Calculated properties

HSE06 ΔSCF on r²SCAN+rVV10 geometries run on HfO2(001) (monoclinic, hydroxylated, bridging OH at 7.6 nm⁻²), O atom (in C7H12HfNO; bonded to H and Hf, and to Hf of the surface) of the adsorbed product of the step O-Hf(C5H5)(NMe2)2* + H2O → O-Hf(C5H5)(NMe2)(OH)* + HNMe2 (earlier: HfCp(NMe2)3 binds at O-H and loses NMe2 as HNMe2), at a coverage of 0.95/nm² (remark: its lab check passed, but had no case like this; the product may have lower forms) finished: O 1s core-level binding energy (CLBE, from the surface's pre-adsorption vacuum level, aligned to one measured peak) = 536.83 eV, O 1s CLS relative to the substrate component = 1.52 eV